DFT results

Compound; Space group; Case; Functional; Remark; Energy of substitution [eV]
HfSTe; P-3m1; I substituting for Te, 1 in 8; optB88-vdW; doubtful: it includes the strain energy of another functional's geometry; -0.41